## HfZr5P2As2 (Cm)
HSE06 results
volume: 19.9 Å3/atom

## Y₂Ir₃Rh (R-3m), Au_Rh, 1 in 4
r²SCAN results
N(E) within ~0.4 eV of EF: 0.680 states/eV per atom

## MgBi₂ (C2/m)
OFR2 results
N(E) within ~0.2 eV of EF: 0.409 states/eV per atom

## NiSbAs (Pmn2₁)
HSE06 results
theoretical energy gap: 0.00 eV